MgHgCrF6 [P42nm] was studied in DFT (r2SCAN), where its magnetic moment equals 0.44 μB per atom.
Within r²SCAN+rVV10, TaMo<sub>3</sub>S<sub>5</sub>Se<sub>3</sub> [P3m1] (biaxial ε<sub>∥</sub> = +2%, (0001) plane) is found to have a magnetic moment of 0.06 μB per atom.
Within DFT (r2SCAN), CoNiO<sub>2</sub> [P2/m] (biaxial ε<sub>∥</sub> = +2.4%, (001) plane) is found to have a magnetic moment of 0.00 μB per atom.
manganese molybdate [Cmmm] was studied in DFT (LDA), where its magnetic moment equals 0.37 μB per atom.